Computed values

| Compound | Space group | Case | Theory | Remark | Result |
|---|---|---|---|---|---|
| ScInS3 | Cmc21 | sheet, 1 layer | r²SCAN+D3(BJ) | - | cleavage energy 0.32 J/m² |
| ordered ZnTe₀.₅S₀.₅ | P4̄m2 | - | DFT (PBEsol) | doubtful | static dielectric constant 10.9 |
| kesterite Cu2ZnSnSe4 | I-4 | Co substituting for Cu (site 1 of 2), 1 in 8 | N12 | doubtful: the moment doesn't fit the electron count, so bands are partly filled on this k-mesh | net spin moment of the cell 2.37 μB; largest spin moment on one atom 1.863 μB |
| ScHfZr6 | Amm2 | - | DFT (PBEsol) | - | density of states within about 0.4 eV of the Fermi level 1.001 states/eV per atom |
| PdGeSe₃ | C2/m | - | rev-vdW-DF2 | - | median energy of the optical transitions 2.680 eV; hole mass (harmonic mean over directions) 1.227 m_e |
| LaMgPd₂Hg | F222 | - | AM05 | - | calculated band gap 0.00 eV |
| Hf4Pd | I4/mmm | (110) surface, 4.5 Å film | DFT (r2SCAN) | - | mean distance to the nearest neighbour 2.756 Å; distance between the film's outermost nuclei 2.132 Å; shortest distance between two atoms 2.657 Å |
| Mg₄La₂PdAu | Amm2 | Nᵢ⁰, 32-atom cell | DFT (r2SCAN) | - | largest shift of a host atom 0.437 Å |
| ullmannite-type IrSbSe | - | (001) face, 12.4 Å film | vdW-DF-cx | - | ionization potential 4.94 eV |
| ordered W₀.₂₅Mo₀.₇₅ | P4/mmm | W_Mo⁰ (next to 4 Mo and 4 W), 32-atom cell, Mo-rich | SevenNet-l3i5 (machine-learned potential) | - | formation energy 0.12 eV |
| Cu₃InSe₄ | I4̄2m | - | DFT (PBEsol) | - | formation energy -0.27 eV per atom |
| Ag5Al7 | P2/m | - | TM | - | density of states within about 0.4 eV of the Fermi level 0.343 states/eV per atom |
| Sc₃RuPt₂ | P4/mmm | (110) face, 7.0 Å film | DFT (PBEsol) | - | density of states within about 0.2 eV of the Fermi level 0.728 states/eV per atom |
| W₃VS₄Se₄ | P3m1 | Vac_W⁰ (next to 6 Se), 36-atom cell, from the pure elements | mBEEF | doubtful: it includes the strain energy of another functional's geometry | formation energy 5.16 eV |
| ordered ZnTe₀.₂₅S₀.₇₅ | P4̄3m | - | Stillinger-Weber (force field) | - | volume 22.1 Å³ per atom |
| ordered BaIn₂.₅Ga₁.₅ | P4̄m2 | Gaᵢ⁰, 30-atom cell | DFT (PBEsol) | - | density of states within about 0.4 eV of the Fermi level 0.363 states/eV per atom |